When Zr₃NiAl₃Si₂ (space group No. 189) is calculated with r²SCAN, the rigidity modulus is 77.9 GPa, the tensile modulus is 197 GPa, the transverse contraction ratio is 0.26, the calculated density is 5.28 g cm⁻³, the bulk modulus is 139 GPa and the elastic anisotropy (universal index) is 0.59.
We ran r²SCAN on CaPt2AlSn (space group P4/nmm) and found that its rigidity modulus is 18.1 GPa, its tensile modulus is 51.3 GPa, its transverse contraction ratio is 0.41, its calculated density is 9.44 g cm⁻³, its bulk modulus is 92.2 GPa and its elastic anisotropy (universal index) is 2.8.
When PuPt (space group No. 63) is calculated with r²SCAN, the rigidity modulus is 30.0 GPa, the tensile modulus is 82.1 GPa, the transverse contraction ratio is 0.37, the calculated density is 15.7 g cm⁻³, the bulk modulus is 101 GPa and the elastic anisotropy (universal index) is 0.43.
We ran r²SCAN on BaSrBiSbO₆ (space group No. 2) and found that its rigidity modulus is 57.0 GPa, its tensile modulus is 150 GPa, its transverse contraction ratio is 0.31, its calculated density is 7.09 g cm⁻³, its bulk modulus is 133 GPa and its elastic anisotropy (universal index) is 0.22.
We ran r²SCAN on ScRuGa₃ (space group No. 221) and found that its rigidity modulus is 63.8 GPa, its tensile modulus is 165 GPa, its transverse contraction ratio is 0.29, its calculated density is 7.37 g cm⁻³, its bulk modulus is 131 GPa and its elastic anisotropy (universal index) is 1.2.
When MnRu2As (space group Fm-3m) is calculated with r²SCAN, the rigidity modulus is 93.9 GPa, the tensile modulus is 247 GPa, the transverse contraction ratio is 0.32, the calculated density is 10.2 g cm⁻³, the bulk modulus is 224 GPa and the elastic anisotropy (universal index) is 0.00.
We ran r²SCAN on Th₂CoB₁₀ (space group No. 55) and found that its rigidity modulus is 174 GPa, its tensile modulus is 413 GPa, its transverse contraction ratio is 0.18, its calculated density is 7.98 g cm⁻³, its bulk modulus is 218 GPa and its elastic anisotropy (universal index) is 0.23.
When Tl₄CrI₆ (space group No. 66) is calculated with r²SCAN+U+rVV10, the rigidity modulus is 10.2 GPa, the tensile modulus is 25.7 GPa, the transverse contraction ratio is 0.26, the calculated density is 6.81 g cm⁻³, the bulk modulus is 18.0 GPa and the elastic anisotropy (universal index) is 0.31.
When Ca₂LaHfAs₄ (space group No. 10) is calculated with r²SCAN+rVV10, the rigidity modulus is 33.8 GPa, the tensile modulus is 86.7 GPa, the transverse contraction ratio is 0.28, the calculated density is 5.73 g cm⁻³, the bulk modulus is 67.0 GPa and the elastic anisotropy (universal index) is 1.3.
When Y₈Al (space group No. 139) is calculated with r²SCAN, the rigidity modulus is 22.2 GPa, the tensile modulus is 56.3 GPa, the transverse contraction ratio is 0.27, the calculated density is 4.38 g cm⁻³, the bulk modulus is 40.3 GPa and the elastic anisotropy (universal index) is 1.1.
We ran r²SCAN+rVV10 on La₄SnBi₂Te (space group No. 119) and found that its rigidity modulus is 29.9 GPa, its tensile modulus is 75.6 GPa, its transverse contraction ratio is 0.26, its calculated density is 7.13 g cm⁻³, its bulk modulus is 53.5 GPa and its elastic anisotropy (universal index) is 1.9.
When V₆Ge₂P (space group No. 189) is calculated with r²SCAN, the rigidity modulus is 83.2 GPa, the tensile modulus is 203 GPa, the transverse contraction ratio is 0.22, the calculated density is 6.51 g cm⁻³, the bulk modulus is 122 GPa and the elastic anisotropy (universal index) is 0.18.
We ran r²SCAN+rVV10 on Cs₂SiSe₃ (space group No. 12) and found that its rigidity modulus is 7.1 GPa, its tensile modulus is 18.7 GPa, its transverse contraction ratio is 0.31, its calculated density is 4.06 g cm⁻³, its bulk modulus is 15.7 GPa and its elastic anisotropy (universal index) is 3.4.
When Mn₂FeO₄ (space group No. 141) is calculated with r²SCAN+U, the rigidity modulus is 54.6 GPa, the tensile modulus is 146 GPa, the transverse contraction ratio is 0.34, the calculated density is 4.93 g cm⁻³, the bulk modulus is 146 GPa and the elastic anisotropy (universal index) is 1.5.
When La₃Fe₂Ge₂N₃ (space group No. 139) is calculated with r²SCAN, the rigidity modulus is 64.4 GPa, the tensile modulus is 165 GPa, the transverse contraction ratio is 0.28, the calculated density is 7.05 g cm⁻³, the bulk modulus is 125 GPa and the elastic anisotropy (universal index) is 0.33.
When LaNi₂B₂ (space group No. 15) is calculated with r²SCAN, the rigidity modulus is 52.5 GPa, the tensile modulus is 141 GPa, the transverse contraction ratio is 0.35, the calculated density is 7.03 g cm⁻³, the bulk modulus is 152 GPa and the elastic anisotropy (universal index) is 1.1.